HSE06+D3(BJ) run on interstitial H near the interface of amorphous Al2O3 on monolayer MoS2, 0.4 Å into the monolayer MoS2 from interface 2, bonded to 1 O at charge +1, bonded to 1 Al at charge -1 (remark: one site in one model; a metastable level; not converged with the cell's size; its depth differs with its charge; this method missed its lab check; includes rebonding) finished: vertical level above valence band of monolayer MoS2 (charge 0 to -1) = 2.10 eV, relaxation energy after the vertical transition (charge 0 to -1) = 1.62 eV, mass-weighted displacement ΔQ between the charge states (0/-1) = 11.0 amu^½ Å